Calculated properties

HSE06 with spin-orbit coupling run on InAsO4 (P2/c) finished: HSE06 band-gap energy (SOC included) = 3.18 eV, valence-band-edge spin splitting calculated with HSE06 = 0.000 meV, Rashba parameter at the valence band maximum (HSE06) = 0.00 eV Å, HSE06 spin-splitting energy ΔE at the CBM = 0.000 meV, HSE06 conduction-band-edge Rashba constant = 0.00 eV Å, HSE06 VBM valley splitting = 0.000 meV